Calculated properties

Q: What does rev-vdW-DF2 give for Mo((CH3)3CN)2(N(CH3)2)2 adsorbed on Mo(321) precovered with 16.2 B per nm² (periodic surface cell of 1.67 square nanometres) (remark: an adsorbed state may be short-lived)?
A: The closest Mo(ads)–B(surf) contact is 2.35 angstrom, the shortest bond from adsorbate Mo to surface Mo is 3.43 angstrom, the closest N(ads)–B(surf) contact is 1.44 angstrom, the maximum C–C bond distance in the adsorbate is 1.54 angstrom, the max. Mo-N bond length (adsorbate) is 2.39 angstrom and the max. C-N bond length (adsorbate) is 1.50 angstrom.